Al(CH$_{3}$)$_{2}$BrCl* → Al(CH$_{3}$)$_{2}$Cl* + Br* on Al/Sc-terminated Al$_{3}$Sc(111) | harmonic transition-state theory on optB88-vdW//rev-vdW-DF2 (remark: the same calculation in rev-vdW-DF2 missed its lab check on barriers) | base-10 logarithm of the forward reaction rate constant in s⁻¹ at 200 °C: 11.4 | base-10 logarithm of the forward reaction rate constant in s⁻¹ at 300 °C: 11.6 | base-10 logarithm of the forward reaction rate constant in s⁻¹ at 400 °C: 11.7 | base-10 logarithm of the per-site reverse rate constant in s⁻¹ at 300 °C and unit coverages: 8.7
lanthanum-doped Hf$_{0.5}$Zr$_{0.5}$O$_{2}$ in the polar Pca2_1 phase, La on 6.25% of cation sites with compensating V_O on 1.56% of O sites, (111) film at 0% biaxial strain, one quasi-random Hf15Zr15La2O63 cell, uniform polarization reversal with oxygen crossing the cation planes, through Pbcm | r2SCAN+rVV10 (remark: this method missed its lab check; real films switch at far lower fields) | forward-switching intrinsic E$_{c}$, from the steepest gradient of the energy–polarization path: 16.7 MV/cm | intrinsic switching field from the maximum slope of the energy path, backward: 15.6 MV/cm
HfSi [Pnma], silicon vacancy | r2SCAN + transition-state theory with r2SCAN vibrations (remark: this method missed its lab check on diffusion in compounds) | log10 of the defect diffusion coefficient along the a axis in cm²/s at 300 °C: -32.1
InGaZnO4 [P2/m], Hg on Ga's site, with its cations ordered, in its lowest form at each charge | HSE06 (remark: not checked against measurements) | shift of the defect formation energy on -1.5% hydrostatic volume change, q = -1, Fermi level pinned at the valence band maximum: 206 meV | shift of the defect formation energy on +1.5% hydrostatic volume change, q = -1, Fermi level pinned at the valence band maximum: -203 meV | E$_{form}$(ε$_{biax}$ = -2%) − E$_{form}$(ε$_{biax}$ = 0), (001) plane, q = -1, E$_{F}$ = E$_{V}$: 318 meV | E$_{form}$(ε$_{biax}$ = +2%) − E$_{form}$(ε$_{biax}$ = 0), (001) plane, q = -1, E$_{F}$ = E$_{V}$: -291 meV | formation energy change ΔE$_{form}$ at the VBM for defect charge -1 (uniaxial stress ∥ [100], -1% strain): 22 meV | formation energy change ΔE$_{form}$ at the VBM for defect charge -1 (uniaxial stress ∥ [100], +1% strain): -23 meV
a shorted capacitor of wurtzite Al0.67Sc0.33N (0001) between Pt(111) electrodes, 10 cation planes thick, ordered alloy with zigzag chains of the rarer cation, fcc Pt strained to fit the film, abrupt single-domain model | PBEsol on r2SCAN+rVV10 geometries (remark: the same calculation in r2SCAN+rVV10 missed its lab check; includes any change in the interface's bonding) | switching-induced shift of the electron injection barrier (P away from minus toward the electrode): -0.30 eV
Mo–C$_{2}$H$_{5}$ bond cleavage in adsorbed Mo(C$_{2}$H$_{5}$), giving Mo* + C$_{2}$H$_{5}$*, on Mo(110) | RPBE//rev-vdW-DF2 (remark: this method puts whole depositions too far uphill) | energy change of the surface reaction, each species adsorbed on its own: -0.21 eV
clean silicon (001) surface with a 2×1 reconstruction, reaction Si3H8(g) → SiH(SiH3)2* + H* (dissociative adsorption) at the two atoms of one dimer (bare Ge and bare Ge), 2.36 nm² cell | HSE06-D3(BJ)//r2SCAN+rVV10 (remark: not checked against measurements) | E$_{ads}$ of the unreacted molecule (negative = bound): -1.04 eV | energy of reaction, from isolated reactants to product: -2.48 eV
OH-terminated amorphous SiO$_{2}$ (4.1 OH nm⁻²), bis(acetylacetonato)dicarbonylruthenium adsorbed on a full inhibitor layer of bis(dimethylamino)dimethylsilane (bound by SiMe2(NMe2)2 + H* → SiC4H12N* + C2H7N; 2.1 per nm²), less one molecule per cell,, 1.45 nm² cell, gas at 10 Pa | transition-state theory on optB88-vdW//r2SCAN+rVV10 (remark: not checked against measurements; one patch of a glass that a learned potential made; the reference layer relaxed to a lower form; the slab has a lower form; with estimated vibrations) | log10 of the equilibrium fractional coverage of the molecular (non-dissociated) precursor state at 250 °C, ignoring its reactions: -1.0
hydrogen-covered 4H-SiC(000-1), reaction SiCl2(g) + H* → SiHCl2* (insertion in a surface bond) at a surface C atom, 0.98 nm² cell | HSE06-D3(BJ)//r2SCAN+rVV10 with a ωB97M-V cluster correction (remark: not checked against measurements) | E$_{ads}$ of the unreacted molecule (negative = bound): -0.43 eV | energy of reaction, from isolated reactants to product: -2.09 eV
a stack of MoS2, WS2 and WS2 (bottom to top) in AbA BaB CbC stacking, sites lettered from the bottom, anions in capitals, strained to a common lattice | HSE06 on r2SCAN+rVV10 geometries (remark: not checked against measurements) | VBM at Γ relative to the vacuum level above: -5.602 eV | contribution of layer 1 from the bottom to the valence band maximum: 13 % | contribution of layer 2 from the bottom to the valence band maximum: 62 % | contribution of layer 3 from the bottom to the valence band maximum: 25 % | E$_{CBM}$ at K w.r.t. the vacuum above the top surface: -4.151 eV | projected weight of the lowest-energy conduction band state on layer 1 from the bottom: 100 %
clean W(110) single-crystal surface, ordered monolayer of the amine C6H7N (R-NH2 → RNH2*, R = phenyl), 4.72 molecules per nm², 2 per cell | rev-vdW-DF2 (remark: this kind of calculation missed its lab check; such tilts were far too large) | tail tilt ⟨θ⟩ from the surface normal: 34 deg
otherwise H-covered Si(001)-2×1, band of the Si-H stretch of SiH bonded to Cl and two Si (one mode per cell) at the reacting site before the step Cl* + H* → HCl(g) (with both atoms from the first of two neighbouring top atoms that aren't dimerised (SiH-Cl and SiH-H); each site atom also has an outer H), 2.4 nm² cell | r2SCAN+rVV10 | harmonic frequency: 2163 1/cm | anharmonic vibrational frequency in the Morse approximation: 2082 1/cm | harmonic band position after H → D exchange: 1555 1/cm
clean (0001)-oriented α-Al$_{2}$O$_{3}$ surface, surface Al atom (bonded to 3 O, and to O of the adsorbate; 0.3 Å above the adsorbate-free surface's top heavy atom; one of 2 alike) beside intact adsorbed CoCp(CO)2, coverage 0.73 per nm² | r2SCAN ΔSCF on r2SCAN+rVV10 geometries (remark: its lab check passed, but had no case like this) | Al 2p3/2 binding energy shift relative to the substrate peak: 0.05 eV | initial-state component of the Al 2p3/2 binding energy shift with respect to the substrate line: -0.29 eV | final-state contribution to the Al 2p3/2 core-level shift relative to the substrate peak: 0.34 eV
gaseous SiH3CH2CHCH2, 10 Pa in 100 Pa of N2 | unimolecular rate theory on PBE0-D3(BJ) (remark: the same calculation in ωB97M-V missed its lab check on main-group rates; faster routes may be missing) | log10 of the upper-bound overall first-order rate of one-step unimolecular decomposition in s⁻¹ at 100 °C: -21.8 | log10 of the upper-bound overall first-order rate of one-step unimolecular decomposition in s⁻¹ at 200 °C: -13.4 | log10 of the upper-bound overall first-order rate of one-step unimolecular decomposition in s⁻¹ at 300 °C: -7.9 | log10 of the upper-bound overall first-order rate of one-step unimolecular decomposition in s⁻¹ at 400 °C: -4.1 | temperature where the upper bound to the summed rate of one-step unimolecular decomposition pathways equals 0.01 s⁻¹: 470 °C
Pbcn Hf$_{0.5}$Zr$_{0.5}$O$_{2}$ (100) slab in vacuum (6 cation layers), indexed on a 4.9 × 5.7 × 5.2 Å cell, Hf and Zr in alternate planes, with 1 H2O taken up on each face per 30 Å² cell | HSE06 on r2SCAN+rVV10 geometries (remark: not checked against measurements; sensitive to the arrangement of H) | magnitude of the vacuum-level step across the film: 0.02 eV | ionization energy shift with respect to the bare film (referenced to the bulk band edge, average of both faces): -0.78 eV
pair of neutral Kr and Pt atoms in vacuum, lowest electronic state found, spin-unrestricted | scalar-relativistic ωB97M-V (remark: unlike r2SCAN's) | excess of α over β electrons at an interatomic distance of 2.6 Å: 0.00